formula & system & method & remark & result \\
\hline
amorphous Ga-Zn oxide (Ga:Zn = 1:2) & hydroxyl's O at interstitial H (charge +1) & HSE06 on r2SCAN geometries & such values missed their lab check; a learned potential made the glass; most sites include a lasting rearrangement of the glass & mean magnitude of the ¹⁷O quadrupolar coupling constant C_Q over 8 sites 5.92 MHz; minimum magnitude of the ¹⁷O quadrupolar coupling constant C_Q over 8 sites 4.64 MHz; highest absolute value of C_Q(¹⁷O) across 8 sites 6.75 MHz; standard deviation (1σ) of the magnitude of the ¹⁷O quadrupolar coupling constant C_Q over 8 sites 0.75 MHz \\
amorphous InGaZnO$_{4}$ with a low mass density of 5.53 g cm⁻³ & O atom (of those within 4 Å) whose 1s level changes most at an O vacancy (charge 0) & LAK on r2SCAN geometries & such values missed their lab check; a learned potential made the glass; some sites may ionize in a larger cell; some sites include a lasting rearrangement of the glass & mean magnitude of the ¹⁷O quadrupolar coupling constant C_Q over 31 sites 4.03 MHz; minimum magnitude of the ¹⁷O quadrupolar coupling constant C_Q over 31 sites 1.91 MHz; highest absolute value of C_Q(¹⁷O) across 31 sites 5.71 MHz; standard deviation (1σ) of the magnitude of the ¹⁷O quadrupolar coupling constant C_Q over 31 sites 0.89 MHz; mean absolute ¹⁷O NQCC (C_Q) for the 5 sites with a first coordination shell of 2 Ga and 1 Zn 4.61 MHz; mean absolute ¹⁷O NQCC (C_Q) for the 4 sites with a first coordination shell of 2 In and 1 Ga 4.35 MHz \\
amorphous multicomponent oxide with In, Ga and Zn cations in a mole ratio of 2:1:3 & hydroxyl's O at interstitial H (charge -1; with two electrons trapped on metals) & LAK on r2SCAN geometries & such values missed their lab check; a learned potential made the glass; most sites may ionize in a larger cell; most sites include a lasting rearrangement of the glass; most sites are probably less stable than at charge +1 & mean magnitude of the ¹⁷O quadrupolar coupling constant C_Q over 8 sites 4.59 MHz; minimum magnitude of the ¹⁷O quadrupolar coupling constant C_Q over 8 sites 1.58 MHz; highest absolute value of C_Q(¹⁷O) across 8 sites 7.03 MHz; standard deviation (1σ) of the magnitude of the ¹⁷O quadrupolar coupling constant C_Q over 8 sites 1.99 MHz \\
amorphous multicomponent oxide with In, Ga and Zn cations in a mole ratio of 2:1:1 & hydroxyl's O at interstitial H (charge -1; with two electrons trapped on metals) & HSE06 on r2SCAN geometries & such values missed their lab check; a learned potential made the glass; most sites may ionize in a larger cell; some sites aren't minima in HSE06; most sites include a lasting rearrangement of the glass; most sites are probably less stable than at charge +1 & mean absolute ¹⁷O NQCC (C_Q) for the 4 sites with a first coordination shell of 1 In and 1 Ga 5.56 MHz; size of the quadrupole coupling C_Q of ¹⁷O (mean over the 3 sites where it's bonded to 1 In, 1 Ga and 1 Zn) 5.70 MHz; mean absolute ¹⁷O NQCC (C_Q) for the 3 sites with a first coordination shell of 1 In and 2 Zn 4.08 MHz \\
amorphous In$_{2}$O$_{3}$ & O atom (of those within 4 Å) whose 1s level changes most at an O vacancy (charge +2) & LAK on r2SCAN geometries & such values missed their lab check; a learned potential made the glass; some sites aren't minima in HSE06; some sites include a lasting rearrangement of the glass & mean magnitude of the ¹⁷O quadrupolar coupling constant C_Q over 16 sites 3.13 MHz; minimum magnitude of the ¹⁷O quadrupolar coupling constant C_Q over 16 sites 1.39 MHz; highest absolute value of C_Q(¹⁷O) across 16 sites 5.74 MHz; standard deviation (1σ) of the magnitude of the ¹⁷O quadrupolar coupling constant C_Q over 16 sites 1.37 MHz; size of the quadrupole coupling C_Q of ¹⁷O (mean over the 9 sites where it's bonded to 3 In) 3.96 MHz; size of the quadrupole coupling C_Q of ¹⁷O (mean over the 7 sites where it's bonded to 4 In) 2.07 MHz \\
amorphous In-Ga mixed oxide with a molar In-to-Ga ratio of 1:2 & O atom (of those within 4 Å) whose 1s level changes most at interstitial H (charge -1) & HSE06 on r2SCAN geometries & such values missed their lab check; a learned potential made the glass; some sites include a lasting rearrangement of the glass; most sites probably have a lower form & mean magnitude of the ¹⁷O quadrupolar coupling constant C_Q over 8 sites 4.77 MHz; minimum magnitude of the ¹⁷O quadrupolar coupling constant C_Q over 8 sites 2.71 MHz; highest absolute value of C_Q(¹⁷O) across 8 sites 6.13 MHz; standard deviation (1σ) of the magnitude of the ¹⁷O quadrupolar coupling constant C_Q over 8 sites 1.48 MHz \\
amorphous In-Ga mixed oxide with a molar In-to-Ga ratio of 3:1 & hydroxyl's O at interstitial H (charge +1) & LAK on r2SCAN geometries & such values missed their lab check; a learned potential made the glass; some sites aren't minima in HSE06; some sites include a lasting rearrangement of the glass & mean magnitude of the ¹⁷O quadrupolar coupling constant C_Q over 16 sites 5.50 MHz; minimum magnitude of the ¹⁷O quadrupolar coupling constant C_Q over 16 sites 4.12 MHz; highest absolute value of C_Q(¹⁷O) across 16 sites 7.16 MHz; standard deviation (1σ) of the magnitude of the ¹⁷O quadrupolar coupling constant C_Q over 16 sites 0.92 MHz; mean absolute ¹⁷O NQCC (C_Q) for the 4 sites with a first coordination shell of 2 In and 1 Ga 5.10 MHz; size of the quadrupole coupling C_Q of ¹⁷O (mean over the 9 sites where it's bonded to 3 In) 5.32 MHz \\
amorphous In-Zn oxide (In:Zn = 1:3) & O atom (of those within 4 Å) whose 1s level changes most at an O vacancy (charge +2) & r2SCAN & such values missed their lab check; a learned potential made the glass; some sites include a lasting rearrangement of the glass & mean magnitude of the ¹⁷O quadrupolar coupling constant C_Q over 16 sites 2.93 MHz; minimum magnitude of the ¹⁷O quadrupolar coupling constant C_Q over 16 sites 2.01 MHz; highest absolute value of C_Q(¹⁷O) across 16 sites 4.96 MHz; standard deviation (1σ) of the magnitude of the ¹⁷O quadrupolar coupling constant C_Q over 16 sites 0.80 MHz; mean absolute ¹⁷O NQCC (C_Q) for the 4 sites with a first coordination shell of 2 In and 2 Zn 2.60 MHz; mean absolute ¹⁷O NQCC (C_Q) for the 6 sites with a first coordination shell of 1 In and 3 Zn 2.54 MHz \\
amorphous multicomponent oxide with In, Ga and Zn cations in a mole ratio of 3:1:1 & O atom (of those within 4 Å) whose 1s level changes most at an O vacancy holding two H (charge 0) & r2SCAN & such values missed their lab check; a learned potential made the glass & mean magnitude of the ¹⁷O quadrupolar coupling constant C_Q over 4 sites 4.20 MHz; minimum magnitude of the ¹⁷O quadrupolar coupling constant C_Q over 4 sites 2.74 MHz; highest absolute value of C_Q(¹⁷O) across 4 sites 5.72 MHz; standard deviation (1σ) of the magnitude of the ¹⁷O quadrupolar coupling constant C_Q over 4 sites 1.47 MHz \\
amorphous multicomponent oxide with In, Ga and Zn cations in a mole ratio of 4:2:3 & O atom (of those within 4 Å) whose 1s level changes most at an O vacancy (charge +2) & LAK on r2SCAN geometries & such values missed their lab check; a learned potential made the glass; some sites aren't minima in HSE06; some sites include a lasting rearrangement of the glass & mean magnitude of the ¹⁷O quadrupolar coupling constant C_Q over 21 sites 3.16 MHz; minimum magnitude of the ¹⁷O quadrupolar coupling constant C_Q over 21 sites 1.27 MHz; highest absolute value of C_Q(¹⁷O) across 21 sites 5.49 MHz; standard deviation (1σ) of the magnitude of the ¹⁷O quadrupolar coupling constant C_Q over 21 sites 1.27 MHz; size of the quadrupole coupling C_Q of ¹⁷O (mean over the 3 sites where it's bonded to 2 In, 1 Ga and 1 Zn) 1.73 MHz; mean absolute ¹⁷O NQCC (C_Q) for the 3 sites with a first coordination shell of 3 In and 1 Zn 3.07 MHz \\
amorphous multicomponent oxide with In, Ga and Zn cations in a mole ratio of 1:1:4 & O atom (of those within 4 Å) whose 1s level changes most at an O vacancy holding one H (charge +1) & HSE06 on r2SCAN geometries & such values missed their lab check; a learned potential made the glass; some sites include a lasting rearrangement of the glass & size of the quadrupole coupling C_Q of ¹⁷O (mean over the 3 sites where it's bonded to 4 Zn) 1.76 MHz \\
amorphous Ga$_{2}$O$_{3}$ & O atom (of those within 4 Å) whose 1s level changes most at interstitial H (charge -1) & HSE06 on r2SCAN geometries & such values missed their lab check; a learned potential made the glass; some sites aren't minima in HSE06; some sites include a lasting rearrangement of the glass; most sites probably have a lower form & mean magnitude of the ¹⁷O quadrupolar coupling constant C_Q over 16 sites 4.64 MHz; minimum magnitude of the ¹⁷O quadrupolar coupling constant C_Q over 16 sites 2.45 MHz; highest absolute value of C_Q(¹⁷O) across 16 sites 6.45 MHz; standard deviation (1σ) of the magnitude of the ¹⁷O quadrupolar coupling constant C_Q over 16 sites 1.10 MHz \\